Calculated properties

amorphous gallium zinc oxide with an atomic Ga:Zn ratio of 1:5, O atom (bonded to 4 Zn; 3.66 Å from the defect) at an O vacancy (charge +2; the missing O was bonded to 1 Ga and 2 Zn; nearest metals Zn at 2.0 Å, Zn at 2.7 Å, Ga at 2.7 Å, Zn at 2.8 Å and Zn at 3.0 Å) by LAK on r2SCAN geometries (remark: such values missed their lab check; a learned potential made the glass; includes a lasting rearrangement of the glass) -> quadrupole coupling C_Q of ¹⁷O -1.33 MHz
bare Al(111), ordered monolayer of the thiol C12H26S (R-SH → RS* + ½ H2, R = dodecyl), 3.63 molecules per nm², 1 per cell by BEEF-vdW on rev-vdW-DF2 geometries (remark: this kind of calculation missed its lab check; such changes were mostly too negative; a thicker slab binds a little more weakly) -> change in work function on coating -0.78 eV
otherwise H-covered Si(111), band of the antisymmetric deformation of GeH3 bonded to Si (2 modes per cell) at the reacting site after the step GeH4(g) → GeH3* + H* (at two neighbouring top atoms (bare Si and bare Si)), 1.2 nm² cell by PBEsol (remark: not checked against measurements; the product may have lower forms) -> infrared intensity (per cell, field normal to the surface) 0.0 km/mol
monoclinic Ga2O3, Br on the O site, charge +2, spin 1/2, on the O site with 3 Ga at a mean 1.91 Å, about C1 symmetry, nucleus: Ga with 5 O at 1.90 to 2.05 Å and 1 Br at 2.64 Å, 4.91 Å from the atom with the most spin by DD-PBE0 on HSE06 geometries (remark: this charge is never the stable one; the isotropic part lacks core polarization) -> isotropic ⁶⁹Ga hyperfine coupling a -20.3 MHz, axial ⁶⁹Ga hyperfine coupling b (A∥ = a + 2b) 3.44 MHz